DFT results

DD-r²SCAN gives the (Mn_Ga + S_N) complex in wurtzite GaN (M_tot = 4 μ_B at q = +1, M_tot = 5 μ_B at q = 0, metastable state at q = +1) (remark: such values missed their lab check) a vertical emission energy for radiative electron capture at charge state +1 of 1.63 eV, an E_abs for electron photoemission to the conduction band from q = 0 (vertical) of 3.01 eV, a vertical PL energy, valence band hole captured by the defect at q = 0 of 0.68 eV and a Franck-Condon photoionization energy for hole release from charge +1 of 2.06 eV.

HSE predicts that the (Bi_Si + Si_i) complex in diamond cubic Si [Fd-3m, no. 227] (M_tot = 0 μ_B at q = +1, M_tot = 1 μ_B at q = 0, metastable state at q = 0) (remark: such energies were too low in their lab check) has a vertical emission energy for radiative electron capture at charge state +1 of 0.12 eV, an E_abs for electron photoemission to the conduction band from q = 0 (vertical) of 0.25 eV, a vertical PL energy, valence band hole captured by the defect at q = 0 of 0.89 eV and a Franck-Condon photoionization energy for hole release from charge +1 of 1.02 eV.

r²SCAN predicts that Tc_Zr in monoclinic ZrO2 (net magnetization 2 μB (q = +1), 3 μB (q = 0)) (remark: the host also self-traps holes; such energies were too low in their lab check) has a vertical PL energy, valence band hole captured by the defect at q = 0 of 0.32 eV and a Franck-Condon photoionization energy for hole release from charge +1 of 2.88 eV.

DD-r²SCAN predicts that Vac_Hf in ZrHfO4 [Pc, no. 7] (net magnetization 1 μB (q = -3), 0 μB (q = -4)) (remark: one charge is never the lowest (negative U); such values missed their lab check) has a vertical emission energy for radiative electron capture at charge state -3 of 2.42 eV and an E_abs for electron photoemission to the conduction band from q = -4 (vertical) of 5.67 eV.

HISS predicts that Co_Si in sinoite (Si2N2O) (net magnetization 5 μB (q = 0), 4 μB (q = -1)) (remark: such values missed their lab check) has a vertical emission energy for radiative electron capture at charge state 0 of 5.00 eV, an E_abs for electron photoemission to the conduction band from q = -1 (vertical) of 6.81 eV, a vertical PL energy, valence band hole captured by the defect at q = -1 of 0.62 eV and a Franck-Condon photoionization energy for hole release from charge 0 of 2.43 eV.

DD-r²SCAN gives Hg_Al in corundum (Al2O3) (net magnetization 1 μB (q = 0), 0 μB (q = -1)) (remark: such values missed their lab check) a vertical emission energy for radiative electron capture at charge state 0 of 6.12 eV, an E_abs for electron photoemission to the conduction band from q = -1 (vertical) of 8.72 eV, a vertical PL energy, valence band hole captured by the defect at q = -1 of 1.43 eV and a Franck-Condon photoionization energy for hole release from charge 0 of 4.03 eV.

HISS predicts that Bi_Zn in wurtzite ZnO (net magnetization 0 μB (q = +3), 1 μB (q = +2)) (remark: such values missed their lab check) has a vertical emission energy for radiative electron capture at charge state +3 of 1.51 eV and a Franck-Condon photoionization energy for hole release from charge +3 of 1.95 eV.

r²SCAN predicts that Os on Ti's site in rutile TiO2 [P42/mnm] (net spin 2 μB at charge +2 and 3 μB at charge +1) (remark: depends on the cell's size; such energies were too low in their lab check) has a vertical emission energy for radiative electron capture at charge state +2 of 0.69 eV and an E_abs for electron photoemission to the conduction band from q = +1 (vertical) of 2.01 eV.

r²SCAN gives interstitial Fe in monoclinic HfO2 [P21/c] (net spin 3 μB at charge +3 and 4 μB at charge +2) (remark: the spin is unsure; a lower electronic state was found; the host also self-traps holes; such energies were too low in their lab check) a vertical PL energy, valence band hole captured by the defect at q = +2 of 0.31 eV and a Franck-Condon photoionization energy for hole release from charge +3 of 2.73 eV.

HSE predicts that N on O's site in rutile GeO2 [P42/mnm] (net spin 1 μB at charge +2 and 0 μB at charge +1, in a metastable form at charge +2) (remark: one charge is never the lowest (negative U); such energies were too low in their lab check) has a vertical emission energy for radiative electron capture at charge state +2 of 1.05 eV and a Franck-Condon photoionization energy for hole release from charge +2 of 2.72 eV.

HISS predicts that the (Vac_O + Vac_O) complex in low quartz (SiO2) (M_tot = 1 μ_B at q = +1, M_tot = 0 μ_B at q = 0, metastable state at q = 0) (remark: one charge is never the lowest (negative U); such values missed their lab check) has a vertical emission energy for radiative electron capture at charge state +1 of 1.54 eV, an E_abs for electron photoemission to the conduction band from q = 0 (vertical) of 4.26 eV, a vertical PL energy, valence band hole captured by the defect at q = 0 of 4.71 eV and a Franck-Condon photoionization energy for hole release from charge +1 of 7.44 eV.

HSE gives the (Mg_Si + C_i) complex in 4H-SiC (Si_k site, net magnetic moment 1 μB when the charge is -1 and 0 μB when it is -2) (remark: such energies were too low in their lab check) a vertical emission energy for radiative electron capture at charge state -1 of 0.13 eV, an E_abs for electron photoemission to the conduction band from q = -2 (vertical) of 1.14 eV, a vertical PL energy, valence band hole captured by the defect at q = -2 of 2.00 eV and a Franck-Condon photoionization energy for hole release from charge -1 of 3.01 eV.

HISS gives the (Li_Ga + Vac_O) complex in β-Ga2O3 [C2/m, no. 12] (4 O around the Ga site (mean 1.84 Å) and 3 Ga around the O site (mean 1.91 Å), M = 1 μ_B for charge +1, 0 μ_B for charge 0) (remark: the host also self-traps holes; such values missed their lab check) a vertical PL energy, valence band hole captured by the defect at q = 0 of 0.21 eV and a Franck-Condon photoionization energy for hole release from charge +1 of 3.10 eV.

HSE gives Ni_Mg in B1 MgO (net magnetization 0 μB (q = +2), 1 μB (q = +1)) (remark: such energies were too low in their lab check) a vertical emission energy for radiative electron capture at charge state +2 of 4.52 eV and a Franck-Condon photoionization energy for hole release from charge +2 of 2.02 eV.

HSE gives Ca on Al's site next to a vacancy of Al in wurtzite AlN [P63mc] (net spin 2 μB at charge +2 and 1 μB at charge +1) (remark: the same atoms are lower as another defect; such energies were too low in their lab check) a vertical emission energy for radiative electron capture at charge state +2 of 4.20 eV and a Franck-Condon photoionization energy for hole release from charge +2 of 1.39 eV.

DD-r²SCAN gives Ni_La in hexagonal La2O3 [P-3m1, no. 164] (net magnetization 5 μB (q = +2), 4 μB (q = +1)) (remark: the same atoms are lower as another defect; the spin is unsure; such values missed their lab check) a vertical emission energy for radiative electron capture at charge state +2 of 3.56 eV and an E_abs for electron photoemission to the conduction band from q = +1 (vertical) of 5.95 eV.

DD-r²SCAN predicts that Li_C in cubic diamond (C) (net magnetization 1 μB (q = -2), 0 μB (q = -3)) (remark: an unsure charge correction; such values missed their lab check) has a vertical emission energy for radiative electron capture at charge state -2 of 0.92 eV, an E_abs for electron photoemission to the conduction band from q = -3 (vertical) of 1.33 eV, a vertical PL energy, valence band hole captured by the defect at q = -3 of 4.26 eV and a Franck-Condon photoionization energy for hole release from charge -2 of 4.66 eV.

r²SCAN predicts that Vac_B in cubic BN (net magnetization 1 μB (q = -2), 0 μB (q = -3)) (remark: such energies were too low in their lab check) has a vertical emission energy for radiative electron capture at charge state -2 of 1.50 eV, an E_abs for electron photoemission to the conduction band from q = -3 (vertical) of 2.32 eV, a vertical PL energy, valence band hole captured by the defect at q = -3 of 2.67 eV and a Franck-Condon photoionization energy for hole release from charge -2 of 3.50 eV.

HSE gives Sn on Ga's site next to Zn on Ga's site in InGaZnO4 [P2/m] (with its cations ordered, net spin 1 μB at charge +1 and 0 μB at charge 0) (remark: such energies were too low in their lab check) a vertical emission energy for radiative electron capture at charge state +1 of 1.70 eV and a Franck-Condon photoionization energy for hole release from charge +1 of 1.32 eV.

DD-r²SCAN gives Zn_Sn in rutile SnO2 (net magnetization 1 μB (q = -1), 0 μB (q = -2)) (remark: such values missed their lab check) a vertical emission energy for radiative electron capture at charge state -1 of 0.71 eV, an E_abs for electron photoemission to the conduction band from q = -2 (vertical) of 3.14 eV, a vertical PL energy, valence band hole captured by the defect at q = -2 of 0.85 eV and a Franck-Condon photoionization energy for hole release from charge -1 of 3.28 eV.

DD-r²SCAN predicts that Sb_In in zinc-blende InP [F-43m, no. 216] (net magnetization 0 μB (q = +2), 1 μB (q = +1)) (remark: such values missed their lab check) has a vertical emission energy for radiative electron capture at charge state +2 of 0.37 eV, an E_abs for electron photoemission to the conduction band from q = +1 (vertical) of 0.93 eV, a vertical PL energy, valence band hole captured by the defect at q = +1 of 0.55 eV and a Franck-Condon photoionization energy for hole release from charge +2 of 1.11 eV.

DD-r²SCAN predicts that Rh_Ga in zinc-blende GaAs [F-43m, no. 216] (net magnetization 1 μB (q = +1), 2 μB (q = 0)) (remark: the spin is unsure; such values missed their lab check) has a vertical emission energy for radiative electron capture at charge state +1 of 0.81 eV, an E_abs for electron photoemission to the conduction band from q = 0 (vertical) of 1.06 eV, a vertical PL energy, valence band hole captured by the defect at q = 0 of 0.29 eV and a Franck-Condon photoionization energy for hole release from charge +1 of 0.54 eV.

DD-r²SCAN predicts that P on Si's site in ZrSiO4 [I41/amd] (net spin 1 μB at charge -2 and 0 μB at charge -3, in a metastable form at charge -2) (remark: it has rearranged away from the named sites; one charge is never the lowest (negative U); such values missed their lab check) has a vertical emission energy for radiative electron capture at charge state -2 of 0.22 eV, an E_abs for electron photoemission to the conduction band from q = -3 (vertical) of 3.42 eV, a vertical PL energy, valence band hole captured by the defect at q = -3 of 4.26 eV and a Franck-Condon photoionization energy for hole release from charge -2 of 7.46 eV.